* SmEr3S6 in P2_1/m, (30-1) face, S-terminated, with 2 S, S and 2 S beneath, from the bulk band edges: HSE (remark: 4f levels left out) CBM depth below vacuum 4.92 eV
* Zr-umbite (K2ZrSi3O9·H2O), (001) face, H-terminated, with H, O, half a layer of O, Si, half a layer of O, KO and KO beneath, from the bulk band edges: r²SCAN ionization potential 8.32 eV
* VMnFeSi in F-43m, (100) surface, ending in MnFe over VSi: r²SCAN work function Φ 4.06 eV
* InVO4 in Cmcm, In and V on each other's sites, charge: 0: r²SCAN ΔE for site exchange of a nearby atom pair 3.96 eV
* Cu2Cd0.25Mg0.75SiSe4 in Pmn2_1, statistically disordered mixed crystal: HSE calculated fundamental gap including spin–orbit effects 1.93 eV, calculated bowing constant of the band gap 0.10 eV
* zinc-blende SiGe in F-43m, V_Ge–P_Ge complex, alloy in an ordered configuration: HSE (remark: P_Ge–v_Ge(+1) can rearrange into a lower defect; P_Ge–v_Ge(0) can rearrange into a lower defect; P_Ge–v_Ge can rearrange into a lower defect) (+/0) level relative to the valence band maximum 0.14 eV, (+/0) level's depth below the conduction band minimum 0.96 eV
* GaAlN2 in I-42d, N_Ga center: DD-RSH-CAM (2+/+) level relative to the valence band maximum 1.51 eV, (2+/+) level's depth below the conduction band minimum 3.36 eV, (+/0) level relative to the valence band maximum 2.64 eV, (+/0) level's depth below the conduction band minimum 2.23 eV, (0/-) level relative to the valence band maximum 2.89 eV, (0/-) level's depth below the conduction band minimum 1.98 eV
* Cu3V2O9(O2) in C2/m, (001) face, terminated by half a layer of O, with 2 O, V and O beneath, from the bulk band edges: r²SCAN ionization potential 7.13 eV